Calculated properties

* MoCl5 on anatase TiO2(101) after fluorination to 5.2 terminal and 5.2 bridging F per nm², not dissociated, surface concentration 0.86E14 cm-2: r²SCAN+rVV10 (remark: the gap nearly closes, so it's sensitive to the cell and method) Bader charge on the adsorbate (net, positive for electron loss) 0.25 e, E_vac(after adsorption) − E_vac(before adsorption) -0.32 eV, absolute Hirshfeld spin moment of the adsorbate 0.72 μB
* Ga3AlP4 (P-43m), Be on Ga's site, an ordered alloy: r2SCAN d_min(Be–P), q = -1 2.21 Å, beryllium displacement from the lattice site in the -1 charge state 0.01 Å
* HfSiO4 (hafnium(IV) silicate) (I41/amd), vacancy–Ti defect pair (V_O–Ti_Hf), charge +1, spin 1/2, about Cs symmetry, nucleus: Si with 4 O at 1.63 to 1.65 Å, 3.56 Å from the atom with the most spin: r²SCAN on HSE06 geometries Voronoi spin population of the atom 0.003 electrons
* interstitial oxygen near the interface between amorphous Al2O3 and the underlying amorphous InGa3Zn2O8, amorphous InGa3Zn2O8 layer, 0.2 Å away from interface 1, bonded to 1 oxygen when the charge is +2, and to 2 gallium and 2 zinc when it is -2: HSE06 (remark: one site in one model; includes a wider rearrangement of the stack; the defect moves or rebonds away from this site; this method missed its lab check; includes rebonding) ΔQ (+1/0) 21.4 amu^½ Å
* H-terminated Ge(111) (one H per surface Ge atom), etch step (*Ge)3Ge(OH) + H2O(g) + NH3(g) → (*Ge)2Ge(OH)2 + *GeH + NH3(g) (H2O breaking the Ge-Ge back bond, with NH3 as the proton's relay), in-plane cell area of 1.25 nm²: RPBE//r²SCAN+rVV10 (remark: r2SCAN+rVV10 missed its lab check on barriers) activation energy from the adsorbed state 2.99 eV, relative TS energy (separated reactants = 0) 2.64 eV, reverse barrier from the adsorbed products 1.37 eV
* H-terminated AlN(0001) apart from the reaction site, reaction Al(CH3)3(g) + NH2* → NH(Al(CH3)2)* + CH4(g) (exchange with a surface group; the two bonds swap partners) at a surface Al atom, θ_H = 0.75 ML, neighbouring Al site occupied by H, cell area 1.00 nm²: r²SCAN+rVV10 (remark: the surface rearranged as it relaxed) ΔZPE_ads before reaction 0.10 eV
* a Si dangling bond (backed by two Si and one O) with added Br near the interface of HfO2 on Si(001), 0.5 Å into the Si from interface 1, the upper (001) face of Si against HfO2: HISS (remark: one site in one model; shallow levels aren't counted; a lower structure may be missing; the passivant also bonds to other atoms) defect charge stable across the Si bandgap 0.00 e
* α-cristobalite SiO2(101) slab bearing 4.9 single silanols (≡Si-OH) per square nanometer of surface, band of the O-H stretch of hydrogen-bonded OH bonded to Si (one mode per cell) at the reacting site after the step O-SiMe3* + AlMe2(OiPr) → O-AlMe(OiPr)* + SiMe4 (earlier: SiMe3(NMe2) binds at O-H and loses NMe2 as HNMe2), simulation cell of 1.6 nm²: PBEsol (remark: not checked against measurements; the product may have lower forms) out-of-plane IR intensity per cell 560 km/mol
* bare amorphous HfO2 substrate, Br atom (bonded to Hf of the surface) of reacted HBr (split into Br (on Hf) and H (on O)), adsorbate coverage of 0.84 per nm²: r²SCAN+rVV10 (remark: one small patch, and a learned potential made the glass; other products may be lower) Br–Hf bond length to the surface 2.55 Å, height h above the top non-H atom of the adsorbate-free slab 0.7 Å
* short-circuited Ru/wz-Al0.67Sc0.33N/Ru heterostructure with all layers (0001)-oriented, 8 cation planes thick, ordered alloy with zigzag chains of the rarer cation, hcp Ru strained to fit the film, abrupt single-domain model, with 1/3 N removed for each outermost cation at its top interface, polarized away from the top interface, at the interface that the polarization points toward: r²SCAN+rVV10 (remark: not checked against measurements) 2D density of Al(film)···Ru(electrode) close contacts 15.7 per nm², minimum distance between Al in the film and Ru in the electrode 2.60 Å, mean interfacial bond length between film Al and electrode Ru 2.86 Å, 2D density of Sc(film)···Ru(electrode) close contacts 14.5 per nm², minimum distance between Sc in the film and Ru in the electrode 2.76 Å, mean interfacial bond length between film Sc and electrode Ru 3.23 Å
* an α-In2Se3-type monolayer of In2SSe2 (S-In-Se-In-Se from the bottom), the polar form is the one with its fourfold metal below, in a form with sixfold metals and the middle anion off-centre, on its own relaxed lattice: r2SCAN (remark: not checked against measurements) E − E_polar -5.60 meV per 5-atom cell
* reaction Ir(cod)(Cp)* → Ir(cod)* + (Cp)* on Ir(211), cod: 1,5-cyclooctadiene: rev-vdW-DF2 (remark: this method puts whole depositions too far uphill; an adsorbate's ring lies on the surface, and has nearly left its metal) ΔE_rxn (species adsorbed separately) -1.90 eV
* the reaction SiHF2* → SiHF* + F* on Co/Si-terminated CoSi2(110): r²SCAN+rVV10//rev-vdW-DF2 (remark: not checked against measurements) ΔE_rxn (species adsorbed separately) 0.43 eV
* amorphous Ga-Zn oxide (Ga:Zn = 5:1), Ga atom (bonded to 4 O at 1.82 to 1.87 Å) (the higher in coupling of 2 such), defect-free, quenched sample 7: LAK on r²SCAN geometries (remark: such values missed their lab check; a learned potential made the glass) NQCC C_Q for Ga-71 18.3 MHz
* GaN (gallium mononitride), N–Al defect pair (N_i–Al_Ga), q = +3: r2SCAN (remark: such values missed their lab check) initial-state N 1s core-level binding energy shift relative to the pristine crystal for an atom 1.0 Å from the defect center 6.05 eV, N 1s ΔBE (initial state, defective minus perfect crystal, 3-atom average at 2.0 Å from the defect center) 1.00 eV, initial-state N 1s core-level binding energy shift relative to the pristine crystal for an atom 2.1 Å from the defect center 5.82 eV, initial-state N 1s core-level binding energy shift relative to the pristine crystal for an atom 3.2 Å from the defect center 1.42 eV, N 1s ΔBE (initial state, defective minus perfect crystal, 2-atom average at 4.9 Å from the defect center) 1.30 eV
* ordered Sc0.125Al0.875N (Cm), As substitutional on Al (As_Al), ordered-alloy cell, site 2a, N coordination number 4, mean interatomic distance to these N atoms 1.91 Å: HSE06 (remark: a charge may not be stable; the host's gap may be too narrow) (2-/4-) charge transition level below the CBM 0.16 eV
* O on N's site with added H near the interface of Si3N4 on the polar faces of Al0.25Ga0.75N, Al0.25Ga0.75N side of interface 1 with Si3N4 (Al0.25Ga0.75N(0001), metal polarity), distance 4.1 Å: HSE06 (remark: one site in one model; a metastable level; the passivant doesn't stay bonded at the defect; its depth differs with its charge; this method missed its lab check) thermodynamic charge transition level ε(+2/+1) referenced to the Al0.25Ga0.75N valence band maximum 2.98 eV
* SiO2/GaN(1-100), Ga atom (bonded to 3 N at 1.99 to 2.02 Å; 0.0 Å from the defect's centre; 0.6 Å into the GaN from the interface) at a Ga dangling bond (backed by three N) (charge 0; spin moment 1 μB; 0.6 Å into the GaN from the interface) in a stack: HSE06 (remark: one small model of the interface) IAO partial charge on Ga in the ground state 0.60 e
* a-InGaO (In:Ga = 1:1), O atom (neighbours Ga at 1.84 Å (which has 4 O), In at 2.11 Å (3 O), In at 2.13 Å (5 O); 1.97 Å from the defect) at an O vacancy with one H 3.4 Å away (charge -1; as H on metal; the missing O was bonded to 3 In and 1 Ga; the metals nearest to the vacant site are In at 1.5 Å, In at 2.0 Å, Ga at 2.2 Å, In at 3.3 Å and Ga at 3.6 Å): HSE06 ΔSCF on r²SCAN geometries (remark: not checked against measurements; a learned potential made the glass; metals trap two of the electrons, and in HSE06 such forms are almost never as stable as charge +1; without the cell's charged background, about 0.2 eV higher per unit of positive charge) oxygen 1s core-level binding energy minus its mean value in the film without defects -0.28 eV
* bare β-Ga2O3(010), reaction GaCl3(NMe3)2* + 3 H* (on O) → Ga vacancy holding 3 H + GaCl3(NMe3)2(g) at a top Ga atom (originally bonded to 3 O), 1.37 nm² cell: ωB97M-V//r²SCAN+rVV10 (remark: not checked against measurements; a state may be metastable; the surface is metastable, as it has a lower form) E_des(etch product) 2.49 eV
* gaseous Te(SiMe3)F, name: fluoro(trimethylsilyl)tellurium: G0W0@ωB97X-D3(BJ)//ωB97X-D3(BJ) (remark: not checked against measurements) binding energy of the occupied level numbered 8 from the HOMO, degenerate sets counted once 14.4 eV, binding energy of the occupied level numbered 9 from the HOMO, degenerate sets counted once 14.7 eV, binding energy of the occupied level numbered 10 from the HOMO, degenerate sets counted once 14.8 eV, binding energy of the occupied level numbered 11 from the HOMO, degenerate sets counted once 15.0 eV, binding energy of the occupied level numbered 12 from the HOMO, degenerate sets counted once 16.0 eV, binding energy of the occupied level numbered 13 from the HOMO, degenerate sets counted once 19.6 eV
* GaF3(01-12) at its fivefold site, ligand transfer F* + TiCl4 → Cl* + TiFCl3, which hands Cl to a top Ga atom (originally bonded to 5 F), 2.01 nm² cell: RPBE//r²SCAN+rVV10 (remark: not checked against measurements) ΔE of the deepest bound state found vs. the separated reactants -0.17 eV
* gaseous Ge(NH2)(dmamp), name: amido(1-dimethylamino-2-methyl-2-propoxo)germanium: ωB97M-V//ωB97X-D3(BJ) (remark: not checked against measurements; the ion is at best metastable; a dipole-bound anion wouldn't show in this basis) electron affinity (adiabatic, anion rearranged) -0.35 eV
* S/Mo(100) at a coverage of 7.6 atoms/nm², recoil ejection of MoS from the surface, 10.25 eV outward recoil normal to the surface applied to all of MoS including shared ligands, one trajectory, 9 Mo-Mo, 3 Mo-S, 4 S-Mo bonds to the surface, Mo 1.25 Å below the highest atom, A = 0.79 nm², T = 0 K: r²SCAN molecular dynamics potential energy gained by the system at time 14.51 fs 1.37 eV, potential energy gained by the system at time 29.52 fs 3.34 eV, potential energy gained by the system at time 45.95 fs 4.53 eV, potential energy gained by the system at time 64.47 fs 5.80 eV, potential energy gained by the system at time 86.5 fs 6.57 eV, potential energy gained by the system at time 111.7 fs 7.19 eV
* monoclinic zirconium(IV) oxide, vacancy–Al defect pair (V_O–Al_Zr), charge 0, spin 1/2, on the O site with 3 Zr at a mean 2.09 Å, about C1 symmetry, nucleus: Zr with 6 O at 2.04 to 2.26 Å, with the most spin: PBEsol on HSE06 geometries Voronoi spin population of the atom 0.321 electrons
* sapphire (aluminum(III) oxide), Tc substitutional on Al (Tc_Al), charge -1, spin 1/2, about C3 symmetry, nucleus: Al with 6 O at 1.87 to 1.98 Å, 2.65 Å from the atom with the most spin: DD-PBE0 on HSE06 geometries (remark: the isotropic part lacks core polarization) a_iso(²⁷Al) -7.44 MHz, ²⁷Al dipolar hyperfine coupling b (A∥ = a_iso + 2b) 1.02 MHz
* BN (F-43m), O on N's site next to interstitial H, charge 0, C3v symmetry, local vibrational mode: the 2nd highest of 2, a bend or wag of H across its bond to B, 2-fold degenerate: HSE06 at r²SCAN's lattice harmonic vibrational wavenumber 1928 cm-1
* an In vacancy near the interface of pseudomorphic In0.5Ga0.5As on InP(001), 0.8 Å into the InP from interface 1, at a site bonded to 2 As + 2 P: HSE06 (remark: one site in one model; one charge is only metastable; the defect moves or rebonds away from this site; not converged with the cell's size; this method missed its lab check) thermodynamic charge transition level ε(+2/+1) referenced to the InP valence band maximum 0.11 eV, (+2/+1) charge transition level below the CBM of InP 1.21 eV, thermodynamic charge transition level ε(+1/0) referenced to the In0.5Ga0.5As valence band maximum 0.81 eV, (+1/0) charge transition level below the CBM of In0.5Ga0.5As -0.29 eV, thermodynamic charge transition level ε(+1/0) referenced to the InP valence band maximum 1.27 eV, (+1/0) charge transition level below the CBM of InP 0.05 eV
* Si replacing Mo at the coincidence heterointerface of the tetragonal polymorph of MoSi2, (110) face, and the N-terminated (0001) face of WC-prototype TaN, antisite on the most open Mo site, 0.71 nm² per antisite atom, 4:9 surface-cell match, 0.1° rotation, TaN strain 2.8% and 2.5%: r2SCAN (remark: not checked against measurements; an idealized interface, with no sites tried inside the TaN) segregation energy E_seg (zero: solute substituting in bulk MoSi2, negative: bound) -3.75 eV
* an α-In2Se3-type monolayer of AlInSe3 (Se-Al-Se-In-Se from the bottom), the polar form is the one with its fourfold metal below, uniform polarization reversal at fixed lattice: r2SCAN (remark: not checked against measurements) polar-to-reversed switching barrier 279.25 meV per 5-atom cell, ΔEsw back from the reversed form 79.83 meV per 5-atom cell
* one Mn adatom on the Au(111) surface biaxially compressed by 3%: r²SCAN+rVV10 relative energy of the hcp site with respect to the fcc site 0.019 eV
* a-InGaZnO (In:Ga:Zn = 2:3:1), O atom (bonded to 2 In, 1 Ga and 1 Zn; 3.59 Å from the defect) (the lower in shift of 2 such) at an O vacancy holding two H (charge +2; as one H on metal and a hydroxyl; the missing O was bonded to 1 In and 2 Ga; nearest metals Ga at 1.9 Å, In at 2.1 Å, Ga at 2.5 Å, In at 3.1 Å and Ga at 3.5 Å): r2SCAN (remark: not checked against measurements; a learned potential made the glass; without the cell's charged background, about 0.2 eV higher per unit of positive charge; with the core hole its sign may differ) initial-state oxygen 1s core-electron binding energy minus its mean value in the film without defects 0.43 eV, defect-induced initial-state shift in the O 1s binding energy of the same atom 0.23 eV